Formula, Space group, System, Functional, Result
Ga2STe, "P6_3mc, no. 186", +2.4% (0001) biaxial strain, PBEsol+D3(BJ), E_strained − E_unstrained 8.302 meV atom⁻¹; average of the two in-plane principal stresses (tension taken as positive) 2.143 GPa
RbLiCd3O4, Cm, +1% uniaxial strain along [010], MACE-MPA-0 (machine-learned potential), E_strained − E_unstrained 0.330 meV atom⁻¹; longitudinal stress in uniaxial tension (+) or compression (−) 0.640 GPa